Calculations on AsGa6NP4 (space group R3) with MACE-MPA-0+D3(BJ) (machine-learned potential) yield an elastic stiffness constant C44 of 31.08 GPa, a frequency of the highest optical mode at Γ in the computed cell of 405.6 cm⁻¹, a VRH Poisson's ratio of 0.286, an empirically estimated Vickers hardness of 5.956 GPa, a v_L (polycrystal) of 5.334 km s⁻¹ and a polycrystalline shear wave velocity of 2.922 km s⁻¹.